{"formula": "PbF2", "sg": "Fm-3m, No. 225", "xc": "LDA", "highest Γ-point phonon frequency including LO-TO splitting [cm⁻¹]": 333, "ω_LO(Γ) [cm⁻¹]": 333, "lab value": "zone-centre LO phonon = 340 cm⁻¹ (fluorite, 100 K)"}
{"formula": "double perovskite Ba2MgWO6", "sg": "Fm-3m, No. 225", "xc": "HSEsol", "highest Γ-point phonon frequency including LO-TO splitting [cm⁻¹]": 850}